First-principles data

| compound | space group | case | theory | remark | result |
|---|---|---|---|---|---|
| Ti–Ta pair (neutral atoms, isolated) | - | lowest electronic state found, spin-unrestricted | scalar-relativistic PBE0 | unlike r2SCAN's | excess of α over β electrons at an interatomic distance of 1.5 Å 3; excess of α over β electrons at an interatomic distance of 1.6 Å 3 |
| Ru(0001)-(2×2) with 0.25 ML of O in hcp sites | - | surface Ru atom (bonded to 9 Ru, and to C of the adsorbate; 1.2 Å below the adsorbate-free surface's top heavy atom) beside intact adsorbed HfCp2Me2, coverage 0.99 per nm² | r²SCAN ΔSCF on r²SCAN+rVV10 geometries | its lab check passed, but had no case like this; at best metastable, as a reacted form is lower | ruthenium 3d5/2 electron binding energy below the Fermi level after calibration against a single experimental peak 279.68 eV; E_B(Ru 3d5/2) − E_B(substrate Ru 3d5/2) -0.32 eV; Ru 3d5/2 XPS shift due to initial-state effects, measured from the substrate's own peak -0.32 eV; final-state (screening) contribution to the Ru 3d5/2 binding energy shift from the substrate line 0.00 eV |
| W(110) + 3.5 F nm⁻² (terrace) | - | etch step *WO2F + *F → WO2F2(g) (the W is an adatom, and takes F from the terrace), 1.13 nm² cell | r²SCAN+rVV10 | other bonds change too | zero-point energy correction to the reaction energy, products separated -0.01 eV |
| a Si dangling bond (backed by two N and one O) with added OH near the interface of Si4O5N2 on Si(001) | - | 4.1 Å into the amorphous Si4O5N2 from interface 1 | HISS | one site in one model; the site was built around H, so may be tight; a lower structure may be missing; not checked against measurements | OH binding energy (positive = bound) vs. the free radical, charge state 0 before and after 4.24 eV; binding energy (positive if bound) relative to a free OH radical (Fermi level at the VBM of Si) 4.18 eV; binding energy (positive if bound) relative to a free OH radical (Fermi level at mid-gap of Si) 4.24 eV; binding energy (positive if bound) relative to a free OH radical (Fermi level at the CBM of Si) 4.24 eV |
| bixbyite In2O3 | Ia-3 | Mg on In's site next to a vacancy of In, charge -1, spin 1/2, on the In site with 6 O at a mean 2.18 Å and the In site with 6 O at a mean 2.19 Å, about C1 symmetry, nucleus: O with 1 O at 1.31 Å and 2 In at 2.42 to 2.49 Å, 1.31 Å from the atom with the most spin | r²SCAN on HSE06 geometries | - | ¹⁷O C_Q -14.0 MHz; atomic spin population (Voronoi partitioning) 0.439 electrons |
| electron-induced heterolysis La(NH2)3 → La(NH2)2⁺ + NH2⁻ in the gas phase | - | - | B2GP-PLYP-D3(BJ)//ωB97X-D3(BJ) | not checked against measurements | thermodynamic energy threshold E_thr at 0 K 8.22 eV |
| a 3-atom Ru cluster on bare monoclinic ZrO2(-111) | - | lowest form found, unreacted with the surface | DFT-PBEsol | the same calculation in r2SCAN+rVV10 missed its lab check; rests on an intact structure that is metastable against reacting with the surface; a cluster changed between flat and heaped in this method; its magnetic state differs between methods; the flat form isn't level | average adatom–adatom binding energy per atom of the cluster, isolated-adatom reference (positive = attractive) 1.04 eV; detachment energy of one atom to an isolated adatom 1.79 eV |
| rearranged bare monoclinic HfO2(001) after replacement of 0.9 O/nm² with 2 Br each | - | reaction O(surface) + Br2(g) → 2 Br(surface) + 1/2 O2(g), 1.05 nm² cell | HSE06//r²SCAN+rVV10 | not checked against measurements | average ΔE of reaction over the coverage range from zero to the present coverage -1.10 eV |
| amorphous indium gallium zinc oxide with an atomic ratio of In:Ga:Zn = 2:3:1 | - | In atom (neighbours O at 2.09, 2.13, 2.14, 2.15 and 2.30 Å; nearest metal Ga at 3.18 Å; 4.09 Å from the defect) at an O vacancy (charge +1; the missing O was bonded to 1 In and 2 Ga; nearest metals Ga at 1.7 Å, In at 2.1 Å, Ga at 2.6 Å, Ga at 2.6 Å and Ga at 3.4 Å) | LAK on r²SCAN geometries | a learned potential made the glass; this form is never the stable one in HSE06 | site-projected s spin magnetisation (PAW sphere) 0.001 electrons; n_p↑ − n_p↓ within the atomic PAW sphere 0.000 electrons; d component of the site-projected spin magnetisation (PAW sphere) 0.000 electrons |
| alpha-quartz SiO2 | P3221 | As on Si's site next to C on O's site, charge -1, atom: As with 1 C at 1.79 Å and 2 O at 1.85 to 1.89 Å, part of the defect | r²SCAN ΔSCF | such values missed their lab check | As 3d core-level shift with respect to As_Si in the +1 charge state -6.34 eV; As 3d initial-state CLS vs. As_Si (q = +1) -6.33 eV; final-state screening term in ΔE_B(As 3d) relative to As_Si(q = +1) -0.01 eV |
| w-Al0.75Sc0.25N with 6.25% Si and 2.08% compensating vacancies on the cation sublattice | - | stress-free, one quasi-random Al32Sc12Si3N48 cell | DFT (r2SCAN) | - | clamped static relative permittivity perpendicular to the c axis 9.29; static dielectric tensor component ε_33 at fixed strain 12.24 |
| Rb–Ba pair (neutral atoms, isolated) | - | lowest electronic state found, relative to the separate atoms | scalar-relativistic r²SCAN | not checked against measurements | pair interaction energy at an interatomic distance of 3.75 Å -0.024 eV; pair interaction energy at an interatomic distance of 4 Å -0.122 eV |
| gas-phase reaction Si(allyl)H3 → SiH3 + allyl | - | - | a collision-limit estimate on ωB97M-V//PBE0-D3(BJ) | not checked against measurements | log10 k_∞ (s⁻¹), upper bound, 200 °C -15.7; log10 k_∞ (s⁻¹), upper bound, 300 °C -9.8; log10 k_∞ (s⁻¹), upper bound, 400 °C -5.7 |
| low-density amorphous InGaZnO4 (5.24 g/cm³) | - | O atom (bonded to 2 Ga and 1 Zn; 3.86 Å from the defect) at an O vacancy holding two H (charge +2; as one H on metal and a hydroxyl; the missing O was bonded to 2 Ga and 1 Zn; nearest metals Ga at 1.8 Å, Zn at 2.0 Å, Ga at 2.7 Å, Zn at 3.1 Å and Zn at 3.6 Å) | LAK on r²SCAN geometries | such values missed their lab check; a learned potential made the glass | ¹⁷O quadrupole coupling C_Q (eQV_zz/h) 4.86 MHz |
| free-standing Hf0.5Zr0.5O2 slab (parent phase: monoclinic P21/c, orientation: (011), cation layers: 8) | - | Hf and Zr in alternate planes, at -3% biaxial strain, bare | r²SCAN+rVV10 | the same calculation in HSE06 missed its lab check; the k-mesh can miss a band edge | bulk-based ionization potential (IP) of the surface with higher E_vac 7.62 eV; bulk-referenced IP of the surface with the lower vacuum energy 7.53 eV |
| 4H-silicon carbide | - | antisite C on the Si sublattice neighboring a Ti-for-Si substitution, 4H polytype, charge 0, C1 symmetry, local vibrational mode: the 2nd highest of 5 found about its light atoms, mostly of atoms other than the defect's C, in a phonon gap | PBEsol at r²SCAN's lattice | its lab check passed, but had no case like this; the defect has a further local mode, which wasn't calculated | ω_harm 694 cm⁻¹ |
| stepwise complex formation [RuF4(H2O)2]⁻ + F⁻ ⇌ [RuF5(H2O)]²⁻ + H2O in water | - | - | r²SCAN-D4/SMD//B3LYP-D4 with 12 explicit outer waters | the same calculation in ωB97M-V/SMD missed its lab check; the method's mean absolute error on like measurements is 1.9 log units | common logarithm of the equilibrium binding constant at 25 °C -4.8 |
| rearranged form of fluorinated rutile TiO2(110), with terminal F and bridging F, after replacing 5.2 O per nm² by 2 F each | - | reaction O(surface) + F2(g) → 2 F(surface) + 1/2 O2(g), 1.15 nm² cell | rev-vdW-DF2//r²SCAN+rVV10 | not checked against measurements; a rebuilt layer, which a real surface needn't reach; sensitive to the slab's thickness | average ΔE of reaction over the coverage range from zero to the present coverage -3.84 eV |
| MoSi2 (molybdenum disilicide) | I4/mmm | freestanding 1.17-nm-thick (001)-oriented thin film, 9 atomic layers, both faces Si-terminated and cut 1.29 Å above the next Mo layer, with 9.7 Cl atoms/nm² adsorbed in an ordered layer on the top face | PBEsol on rescaled r²SCAN geometries | - | DOS(E_F) normalised by the number of atoms in the conductor 0.356 states/(eV atom) |
| the aqueous cleavage of the Ge-Si bond of GeH2(SiH3)-SiH3 (a cluster model of SiGe) by H2F3⁻ | - | 3 further explicit waters, etchant at 1 mol/L, direct path with no adduct | PBE0-D3(BJ)/SMD//B3LYP-D4 | this method missed its lab check | reactant-complex free energy at 25 °C, referenced to the free reactants 32.2 kJ mol⁻¹; G_rel of the TS (Ge–F formation + Ge–Si scission + 2 H transfers, 25 °C, zero at isolated reactants) 172.2 kJ mol⁻¹; free energy of the product complex with respect to the isolated reactants at 25 °C 44.5 kJ mol⁻¹ |
| the reaction SiH3F* → SiH3* + F* on Si-terminated IrSi(011) (axes b < a < c) | - | - | harmonic transition-state theory on RPBE//rev-vdW-DF2 | it probably has a faster way to split | base-10 logarithm of the per-site reverse rate constant in s⁻¹ at 300 °C and unit coverages -4.8; log10 of the reaction probability per gas-surface collision at 300 °C -9.7 |
| Eu-doped monoclinic Hf0.5Zr0.5O2 (P21/c) with Eu on 6.25% of cation sites and charge-compensating vacancies on 1.56% of O sites | - | stress-free, one quasi-random Hf15Zr15Eu2O63 cell | DFT (LDA) | - | ε_r^S (static, mean) 18.3; minimum principal value of the static relative permittivity tensor at fixed strain 15.2; middle eigenvalue of the static dielectric tensor at fixed strain 19.0; maximum principal value of the clamped static dielectric tensor (constant strain) 20.6 |
| Al (aluminum) | Fm-3m | pair of substitutional titanium (replacing aluminum) and interstitial hydrogen atoms, 108-site supercell | PBEsol on rescaled r²SCAN geometries | not checked against measurements; takes r2SCAN's k-mesh correction, which is too large for this functional | maximum binding energy among the configurations examined (attraction positive) 0.322 eV |
| non-crystalline sp² BN | - | one Ar atom, at one cell's bottleneck, in a ring of 8 B and 8 N atoms, centred 2.03 Å from the nearest atom of the undisturbed glass, closest contact Ar to B 2.45 Å, at the transition state | r²SCAN+rVV10 | the glass is a bond-switching model | Ar Bader charge -0.02 e; greatest distance moved by any atom of the glass 0.43 Å; glass strain energy 0.79 eV |
| Se–Rb pair (neutral atoms, isolated) | - | lowest electronic state found, spin-unrestricted | scalar-relativistic r²SCAN | - | ⟨S²⟩ value at R = 0.3 Å 0.75; ⟨S²⟩ value at R = 0.35 Å 0.75; ⟨S²⟩ value at R = 0.4 Å 3.76; ⟨S²⟩ value at R = 0.45 Å 0.75; ⟨S²⟩ value at R = 0.5 Å 0.75; ⟨S²⟩ value at R = 0.6 Å 3.76 |
| Y,Si-codoped polar orthorhombic (Pca2_1) HfO2 with Y on 12.5% and Si on 6.25% of the cation sites and compensating vacancies on 3.12% of the O sites | - | stress-free, one quasi-random Hf26Y4Si2O62 cell, single domain, axis 1 the long one and 3 along the polarization as counted from fluorite | r²SCAN+rVV10 | the polar phase is strongly distorted | clamped-ion elastic constant C33 438 GPa |
| polar orthorhombic HfO2 (space group 29) with cation-site Ba at 3.12% and compensating O vacancies on 1.56% of the O sublattice | - | (111) film at +1% biaxial strain, one quasi-random Hf31BaO63 cell, uniform polarization reversal through the tetragonal structure | r²SCAN+rVV10 | this method missed its lab check; the tetragonal structure is distorted; real films switch at far lower fields | E_c,int from the path's maximum slope, forward direction 19.8 MV/cm; E_c (intrinsic, max. path slope, backward) 9.3 MV/cm |
| gas-phase reaction GeH4 → GeH2 + H2 | - | - | transition-state theory on ωB97M(2)//PBE0-D3(BJ) | not checked against measurements | log10[k∞(200 °C)/s⁻¹] -9.8; log10[k∞(300 °C)/s⁻¹] -5.5; log10[k∞(400 °C)/s⁻¹] -2.5 |
| glassy phosphosilicate network of composition Si32P4O74 with 0.125 P atoms per Si | - | one NO molecule | r²SCAN+rVV10 | not checked against measurements; the glass is a bond-switching model; the search can miss sites where the gas takes an electron or reacts | median permeation barrier over 5 cells (highest point on the lowest-barrier path through the glass, relative to the free gas) 0.54 eV; gas permeation activation barrier with zero-point vibrational energy (free gas to the highest point on the easiest path through the amorphous matrix, median for 5 cells) 0.58 eV; energy barrier for diffusion along the easiest path through the glass (highest point minus lowest-energy site, median of 5 supercells) 0.88 eV; ZPE-corrected diffusion barrier (highest point on the lowest-barrier path through the glass, relative to the most stable site, median of 5 cells) 0.90 eV |
| second intermediate along the pathway by which HCl breaks the Ti–O bond of TiF3-OTi(OH)3 (a cluster representing TiO2) in water | - | 3 further explicit waters, etchant at 1 mol/L, its parts already together, a path on which the metal first binds the new group; at this point: with the bond whole and a new group other than water on the metal | B3LYP-D4/C-PCM | - | titanium–oxygen separation along the bond to the leaving group 2.109 Å; Ti–Cl bond distance (new bond) 2.364 Å; angle of the new bond relative to the bond to the leaving group 88 deg |
| gaseous Si(SH)2 | - | name: bis(sulfanyl)silicon | ωB97X-D3(BJ) | - | distance from the silicon centre to a ligand sulfur atom 2.128 Å; θ(S–Si–S) 95 deg |
| perovskite SrSnO3 | - | (110) film at +2% biaxial strain, space group Pnma, pseudocubic axes a ≤ b | DFT (LDA) | the same calculation in r2SCAN+rVV10 missed its lab check; r2SCAN+rVV10 missed a lab check of how strain shifts anatase's soft mode | soft-mode frequency along the a axis 155 cm⁻¹; soft TO mode frequency for E ∥ b 155 cm⁻¹; soft-mode frequency (E ∥ c) 120 cm⁻¹; soft-mode share of the a-axis lattice permittivity 0.13; soft-mode fraction of the ionic dielectric tensor component ε_ion,bb 0.13; soft-mode share of the c-axis lattice permittivity 0.11 |